DFT results

Ca₂PdTiO₆ [C2/m] was studied in r²SCAN, where its net magnetic moment equals 0.00 μB/atom.
PdPtAl₂ [Fm-3m] was studied in r²SCAN, where its width of the hyperbolic range of photon energy equals 0.00 eV, its chroma C* equals 36, its lightness L* equals 75, its redness a* equals 28, its yellowness b* equals 22 and its least plasma energy over polarisations equals 8.08 eV.
SrTl₂ [P6₃/mmc] was studied in phonons alone in PBEsol, at 300 K, where its mean free path of electrons at 300 K equals 10.0 nm.
Pd₂B [P-3m1] was studied in GGA-PBEsol, where its formation energy equals -0.20 eV/atom.
HgB₂S₄ [P-1] was studied in r²SCAN+rVV10, where its density equals 3.84 g/cm³, its energy above competing phases equals 39 meV/atom and its cohesive energy equals 4.04 eV/atom.
Within HSE, Cd(SeCN)2 [C2/m] is found to have a calculated least direct gap of 3.89 eV.
Within HSE, NaInTe₂ [I4/mcm] is found to have a calculated band gap of 1.34 eV.
Within r²SCAN+rVV10, sulvanite-type Cu3TaSe4 [P-43m] is found to have a density of 6.45 g/cm³, an energy above competing phases of -68 meV/atom and a cohesive energy of 4.51 eV/atom.